Calculated properties

Y2IrGe (P21/m) by r²SCAN -> crystallographic density D_x 8.20 g/cc, energy above the convex hull of competing phases 22 meV/atom, cohesion energy 5.75 eV atom⁻¹, DOS(E_F) 0.70 per eV per atom